Computed values

compound, symmetry, system, theory, remark, formation enthalpy [eV/atom], experimental value
HfZrSi2, "Pmc21, orthorhombic", -, DFT-PBE, doubtful: it includes the strain energy of another functional's geometry, -0.90, -
In2AlP2As, "P3m1, trigonal", -, rev-vdW-DF2, doubtful: it includes the strain energy of another functional's geometry, -0.30, -
CaZn5, "P6/mmm, hexagonal", -, PET-OMat-S (machine-learned potential), -, -0.22, "formation enthalpy -33 kcal/mol (hexagonal, 298 K)"
LaB12, Fm-3m, -, PBE+D3, -, -0.19, -
Mg3Si2GeP6, "P31m, trigonal", -, DFT-PBEsol, -, -0.18, -
TaNbN2, "P-6m2, hexagonal", -, DFT-PBEsol, -, -1.29, -
zinc silicon nitride (ZnSiN2), "P3m1, trigonal", -, MACE-MPA-0+D3(BJ) (machine-learned potential), -, -0.64, -
InGaN2, "Cm, monoclinic", -, PET-OMat-S (machine-learned potential), -, -0.19, -
BiSbTe3, "C2/m, monoclinic", "2D slab, 1 layer thick", PET-OMAD-S+D3(BJ) (machine-learned potential), -, -0.03, -
TaWCN, Cm, -, rSCAN, doubtful: it includes the strain energy of another functional's geometry, -0.71, -
ZnIn2Te2Se2, Fmm2, -, PBE+D3(BJ), -, -0.41, -
InGa3Te2SeS, Cm, -, MACE-MPA-0+D3(BJ) (machine-learned potential), -, -0.42, -
SnPtS4, P2/m, -, DFT (LDA), doubtful: it includes the strain energy of another functional's geometry, -0.55, -
In3Ga3Al2N8, Cm, -, r2SCAN+rVV10, doubtful: it includes the strain energy of another functional's geometry, -0.65, -
SnC3Si12, "P3m1, trigonal", -, vdW-DF2, doubtful: it includes the strain energy of another functional's geometry, 0.36, -
LiAg2Cu2Cl5, "Cm, monoclinic", -, DFT-PBE, -, -0.82, -
Hf3P2Se2S, "Amm2, orthorhombic", -, DFT-PBE, -, -0.98, -
HfTiV2O8, Pm, -, DFT-r2SCAN, doubtful: it includes the strain energy of another functional's geometry, -3.01, -
ZrTi3, "P63/mmc, hexagonal", -, DFT-PBEsol, -, 0.02, -
HfTiGe2Si2, C2, -, DFT-PBE, doubtful: it includes the strain energy of another functional's geometry, -0.44, -
BaSrZrTiO6, "F-43m, cubic", -, DFT-PBE, -, -3.22, -
GaAlAsP, "Pmc21, orthorhombic", -, r2SCAN+D3(BJ), doubtful: it includes the strain energy of another functional's geometry, -0.56, -
Al5P2As3, "Imm2, orthorhombic", -, DFT-PBEsol, -, -0.49, -
GaVGe2, "P3m1, trigonal", -, DFT-PBE, doubtful: it includes the strain energy of another functional's geometry, 0.17, -